Simulation summary

Calculations on P at the Σ5 (310)[001] symmetric tilt grain boundary in fcc Cu (1.24 solute atoms per nm²) with DFT (r2SCAN) (remark: this method missed its lab check) yield a segregation energy from its most stable site in bulk Cu (negative if bound) (most stable site) of -0.76 eV.